| formula | theory | remark | Al-I separation at the saddle point for the dissociating bond [Å] | magnitude of the imaginary frequency at the transition state in the rigid-slab approximation [cm⁻¹] | net atomic Bader charges summed over the adsorbate in the transition state [e] | ZPE difference between transition state and initial state [eV] |
|---|---|---|---|---|---|---|
| the reaction AlFI* → AlF* + I* on Al-terminated NiAl(100) | rev-vdW-DF2 | the saddle is mainly another motion than the bond's breaking | 2.90 | 14 | -0.80 | 0.00 |